Computed values

At the r2SCAN+rVV10 level, monoclinic ordered CrGaSe0.5S2.5 [Cm] shows an average volume per atom of 19.8 A^3/atom.

According to r²SCAN, La2ScTiO6 [P21/c] has a net spin moment of 0.10 μB/atom.

At the MS-B86bl level, the neutral N_i defect in tetragonal Ag2Al5 [I4/mmm] (supercell of 35 atoms) shows an average DOS within approximately ±0.4 eV of the Fermi level of 0.340 states/eV per atom.

At the r²SCAN level, Zr substituting for La in LaRuAsO [P4/nmm] (12.5% Zr) shows a lattice parameter a of 4.111 Å, a unit-cell parameter c of 8.382 Å, a doped-site bond distance d_avg, averaged over the 4 nearest neighbours of 2.073 Å and a change in average atomic volume of -2.809 %.

According to r²SCAN, the neutral v_O defect (site 1 of 2) in monoclinic BaCO3 [P2_1/m] (supercell of 40 atoms) has a calculated width of the largest electronic gap close to EF of 3.382 eV and a calculated gap between the highest occupied and lowest unoccupied levels of 3.382 eV.

At the PET-OMat-S (machine-learned potential) level, the neutral Cu_Sc defect (9-fold site) in monoclinic Sc2Cu2Si3 [P2_1/m] (28-atom cell, chemical potentials of the pure elements) shows a formation enthalpy of 3.20 eV.

At the r²SCAN level, the Al_Hg defect in hexagonal Rb6HgS4 [P6_3mc] (on 1 of 4 sublattice sites) shows a lattice parameter a of 10.41 Å, a unit-cell parameter c of 7.968 Å, a doped-site bond distance d_avg, averaged over the 4 nearest neighbours of 2.303 Å and a change in average atomic volume of -0.294 %.

At the LDA level, a (110) slab of tetragonal Pb3Sn2S4Se [I4mm] (slab thickness = 11.7 Å) shows a calculated band gap Eg of 0.62 eV.

At the MS2 level, Cl substituting for S in a sheet of SrS2O6 (25% Cl) shows a calculated gap between the highest occupied and lowest unoccupied levels of 1.806 eV.

According to mBEEF, cubic YbIn [Pm-3m] has an average DOS within approximately ±0.4 eV of the Fermi level of 0.425 states/eV per atom.

At the r²SCAN level, VWRhPt [Pmmm] shows a lattice parameter a of 3.796 Å, a unit-cell parameter b of 3.848 Å and a unit-cell parameter c of 3.914 Å.

At the r2SCAN-L level, Au substituting for Pd in Sc4PdNi3 [R-3m] (1 in 4) shows an average DOS within approximately ±0.4 eV of the Fermi level of 0.702 states/eV per atom.